Simulation summary

When Zr3NbMoMnGe3 [P212121] is calculated with DFT-r2SCAN, the density is 7.62 g/cm³, the energy above competing phases is 49 meV/atom, the cohesive energy is 5.55 eV/atom and the states at Fermi level is 0.46 per eV per atom.

When beryllium telluride (BeTe) [P4₂/mnm, No. 136] is calculated with r2SCAN+rVV10, the theoretical band gap is 2.2 eV. When BeTe (zinc blende, F-43m) is measured, the band gap is 2.8 eV (300 K, indirect, optical reflection).

We ran r2SCAN+rVV10 on a (011̄2)-oriented surface of CeThO₄ [R3̄m, No. 166] and found that its ionization potential is 6.3 eV.

When InSe₃ [P1, No. 1] is calculated with r2SCAN+rVV10, the density is 5.04 g/cm³, the energy above competing phases is 62 meV/atom and the cohesive energy is 3.03 eV/atom.

When AlB2-type thorium disilicide is calculated with r2SCAN+rVV10, the magnetic moment is 0.0 μB/atom.

We ran DFT-r2SCAN on LiZr₃Zn₄ [Im3̄m, No. 229] and found that its shear modulus is 36 GPa and its Young's modulus is 96 GPa.

We ran DFT-PBEsol on PaZrBi [I4/mmm, No. 139] and found that its formation energy is -0.1 eV/atom.

When GdIn₁₇Ga₁₈As₃₆ [P4̄m2, No. 115] is calculated with r2SCAN+rVV10 (remark: the magnetic order is undecided), the magnetic moment is 0.1 μB/atom.

When Na2Mo4O13 [P-1] is calculated with DFT-HSE06, the theoretical band gap is 3.4 eV.

We ran r2SCAN+rVV10 on Li₂MgB₄C₄ [C2/m, No. 12] and found that its density is 2.32 g/cm³, its energy above competing phases is 8 meV/atom and its cohesive energy is 5.90 eV/atom.

We ran DFT-r2SCAN on Ba₂LuHfHO₅ [P4/mmm, No. 123] and found that its formation energy is -3.1 eV/atom.

We ran DFT-r2SCAN on Na₄Bi₃TaO₁₂ [R3̄, No. 148] and found that its magnetic moment is 0.0 μB/atom.

We ran RPBE on a (110)-oriented surface of NiGeAs [Pmn2₁, No. 31] and found that its adsorption energy of C by RPBE is 3.64 eV, its adsorption energy of CH3 by RPBE is 0.62 eV and its adsorption energy of C less that of CH3 by RPBE is 3.03 eV.

When platinum (Pt) [P6₃/mmc, No. 194] is calculated with DFT (LDA), the mean surface energy of the equilibrium shape is 2.06 J/m², the share of the equilibrium shape on its main form of face is 29 %, the flatness of the equilibrium shape is 1.01, the elongation of the equilibrium shape is 1, the sphericity of the equilibrium shape is 0.94 and the formation energy of a 5 nm particle is 0.276 eV per atom. When Pt (phase not stated) is measured, the mean surface energy is 2.28 J/m² (at melting point).

When a (213̄1)-oriented surface of K₄Bi₃SbO₁₂ [R3, No. 146] is calculated with DFT-r2SCAN (remark: may be polar), the surface energy is 0.8 J/m2.

We ran DFT-r2SCAN on CdZn₄Be₃Se₈ [P1, No. 1] and found that its density is 5.06 g/cm³, its energy above competing phases is 34 meV/atom and its cohesive energy is 3.25 eV/atom.